## GaSc4Al2N7 in I4mm, +1.5% biaxial strain in the (110) plane
GGA-PBE results
average volume per atom: 10.8 A^3/atom

## cubic perovskite CsCdF3 in Pm-3m, +3% biaxial strain in the (111) plane
HSE06@PBE results
computed bandgap energy: 5.15 eV